{"compound": "Sr2Mg4Au3Zn", "space_group": "P-4m2", "method": "r²SCAN", "Im ε_inter at ħω = 3 eV": 2.7, "Im ε_inter at ħω = 5 eV": 4.4}
{"compound": "hexagonal GaSc6As2", "space_group": "P-62m", "method": "r²SCAN", "Im ε_inter at ħω = 0.5 eV": 32, "Im ε_inter at ħω = 0.75 eV": 25, "Im ε_inter at ħω = 1 eV": 15, "Im ε_inter at ħω = 1.25 eV": 15, "Im ε_inter at ħω = 1.5 eV": 17, "Im ε_inter at ħω = 2 eV": 20}
{"compound": "rhombohedral AlV2C", "space_group": "R3m", "method": "r²SCAN", "Im ε_inter at ħω = 0.5 eV": 34, "Im ε_inter at ħω = 0.75 eV": 26, "Im ε_inter at ħω = 1 eV": 23, "Im ε_inter at ħω = 1.25 eV": 19, "Im ε_inter at ħω = 1.5 eV": 19, "Im ε_inter at ħω = 2 eV": 18}
{"compound": "tetragonal AuAg3Ba", "space_group": "I4mm", "method": "r²SCAN", "Im ε_inter at ħω = 3 eV": 5.3, "Im ε_inter at ħω = 5 eV": 5.1}
{"compound": "orthorhombic Rh6ULi5", "space_group": "Cmmm", "method": "r²SCAN", "Im ε_inter at ħω = 0.5 eV": 71, "Im ε_inter at ħω = 0.75 eV": 51, "Im ε_inter at ħω = 1 eV": 36, "Im ε_inter at ħω = 1.25 eV": 31, "Im ε_inter at ħω = 1.5 eV": 26, "Im ε_inter at ħω = 2 eV": 24}
{"compound": "tetragonal Pt3MgSr2Ge4", "space_group": "P-4m2", "method": "r²SCAN", "Im ε_inter at ħω = 0.5 eV": 65, "Im ε_inter at ħω = 0.75 eV": 40, "Im ε_inter at ħω = 1 eV": 21, "Im ε_inter at ħω = 1.25 eV": 19, "Im ε_inter at ħω = 1.5 eV": 16, "Im ε_inter at ħω = 2 eV": 11}
{"compound": "monoclinic Bi4InMg5", "space_group": "C2/m", "method": "r2SCAN+rVV10", "Im ε_inter at ħω = 3 eV": 19, "Im ε_inter at ħω = 5 eV": 6.4}
{"compound": "rhombohedral Ga2Th2Te", "space_group": "R-3m", "method": "r2SCAN+rVV10", "Im ε_inter at ħω = 3 eV": 11, "Im ε_inter at ħω = 5 eV": 11}